Pd3Co2Fe [Cmmm, #65]
functional: DFT (r2SCAN)
atomic volume: 13.4 Å³ per atom

NaCr2Te4 [R-3m]
functional: r2SCAN+rVV10
bulk modulus B: 41 GPa

monoclinic GaTe [C2/m]
functional: r2SCAN+D4
interlayer sliding barrier: 1.31 meV Å⁻²

Ag2MnTeO6 [P6322]
functional: r2SCAN+U+rVV10
magnetization M: 0.00 Bohr magnetons per atom